First-principles data

Ti₂MnTe₆ (titanium manganese telluride), point defect Cl_Te (next to 2 Mn and 1 Ti) in a sheet, 1 out of 18 by DFT (r2SCAN) -> work function 5.09 eV
MoPt4 [I4/m], (100) surface, 15.5 Å film by DFT (PBEsol) -> work function 5.33 eV
MgB2, (10-11) film, about 11 Å thick, with Au for the outermost Mg by DFT (PBEsol) -> work function 4.69 eV
intermetallic Rh₂In₂Sn(100) surface [P4/mbm], film thickness 7.1 Å by HISS+SOC -> work function 4.59 eV
TaRuGe (tantalum ruthenium germanide) [P6̄m2], (112̄0) surface, film thickness 6.4 Å by GAM -> work function 4.38 eV
intermetallic Ca₅Pd₄Ag(101) surface [P4/mmm], film thickness 10.3 Å by DFT (PBEsol) -> work function 3.33 eV
Ti₂STe₃ [Pm], 2D sheet, 2L by r²SCAN+rVV10 (remark: doubtful) -> work function 5.06 eV
AmCl3 [P63/m], (10-10) surface, 12.7 Å film by GAM (remark: doubtful) -> work function 7.09 eV
intermetallic TaNbWMo₃(100) surface [P2₁/m], film thickness 13.5 Å by hybrid DFT (HSE06) -> work function 4.57 eV
Hf₂TaS₃Se₃, 2D sheet by hybrid DFT (HSE06) (remark: doubtful) -> work function 4.94 eV
intermetallic ScAuAg(100) surface [P4/nmm], film thickness 8.8 Å by WC -> work function 3.89 eV
intermetallic TaNbCo₂(010) surface [P2₁/m], film thickness 7.8 Å by DFT (PBEsol) -> work function 4.52 eV